Calculated properties

one Ru atom on free-standing monolayer 1H-WS2 with two neighbouring S vacancies in the upper face (where it lands from above, in a periodic sheet of 79 atoms) was studied in HSE06+rVV10 on r²SCAN+rVV10 geometries, where its E_HOMO − E_vac (atom side) equals -5.62 eV and its LUMO energy relative to the vacuum level on the atom's side equals -4.13 eV.

Mo_i in greenockite (cadmium(II) sulfide) (chemical potentials referenced to the elemental phases) was studied in rev-vdW-DF2 with HSE06 band edges (remark: a lower state may be missing; an unsure finite-size correction; not checked against measurements), where its defect formation energy E^f for a mid-gap Fermi level equals 3.11 eV and its energetically most favorable charge state, Fermi level halfway between VBM and CBM equals 3 e.

Within rev-vdW-DF2 on r²SCAN+rVV10 geometries, one CO2 molecule in low-density amorphous SiO2 (permeation bottleneck of one glass cell, within a ring comprising 9 silicon and 9 oxygen atoms, nearest atom of the undisturbed matrix 2.81 Å from the centre, shortest contact 2.72 Å, O to O) (remark: not checked against measurements; the glass is a bond-switching model) is found to have an overall permeation barrier along the optimal minimum-energy path (MEP) through the glass, referenced to the isolated gas species of -0.16 eV and a migration barrier from the lowest-energy site to the highest saddle point on the most favorable path through the glass of 0.22 eV.

Within HSE06-D3(BJ)//r²SCAN+rVV10, the reaction Hf* + TaF5(g) → [1 Ta in Hf's place, with 1 F adsorbed]* + HfF4(g) at a top Hf atom (originally bonded to 6 O) on clean monoclinic HfO2(-111) surface (periodic surface cell, 1.31 nm² in area) (remark: not checked against measurements) is found to have a ΔE of the conversion reaction of -0.71 eV.

Within optB88-vdW//r²SCAN+rVV10, the reaction [C6H6N]* + Ru(PhEt)(Et-chd) → [C6H6N]Ru(PhEt)* + Et-chd (Ru(PhEt)(Et-chd) = (1-ethyl-1,4-cyclohexadiene)(ethylbenzene)ruthenium) at a full inhibitor layer of aniline (bound by aniline → C6H6N* + ½ H2; 1.9 per nm²) on clean Ru(0001) surface (1.57 nm² of surface per supercell) (remark: not checked against measurements; a spectator ligand has slipped on or left its metal) is found to have a reaction energy from the separated reactants to the separated products of -0.67 eV.

Within r2SCAN, a C dangling bond (backed by three Si) with added H near the interface of SiO2 on the polar faces of 4H-SiC (model 3) (0.9 Å into the 4H-SiC from interface 2, the C face, (000-1), of 4H-SiC against SiO2) (remark: one site in one model; a lower structure may be missing; the same calculation in HSE06 missed its lab check) is found to have a binding energy (positive if bound) relative to interstitial H 5.0 Å into the 4H-SiC (Fermi level at the VBM of 4H-SiC) of 2.96 eV, a binding energy (positive if bound) relative to interstitial H 5.0 Å into the 4H-SiC (Fermi level at mid-gap of 4H-SiC) of 4.26 eV and a binding energy (positive if bound) relative to interstitial H 5.0 Å into the 4H-SiC (Fermi level at the CBM of 4H-SiC) of 1.96 eV.

Within B2GP-PLYP-D3(BJ)//ωB97X-D3(BJ), the gas-phase ion-pair process e⁻ + Rh(OAc)3 → Rh(OAc)2⁺ + OAc⁻ + e⁻ (remark: not checked against measurements; a ground state's spin is unsure) is found to have an Eth (thermochemical, 0 K) of 8.39 eV.

Within ωB97X-D3(BJ), gaseous VO(OiPr)2 (name: diisopropoxooxovanadium) is found to have a minimum V–O distance between central atom and ligand of 1.575 Å, a largest V–O separation between centre and ligand of 1.769 Å, a smallest O–V–O bond angle of 119 degrees and a largest O–V–O bond angle of 122 degrees.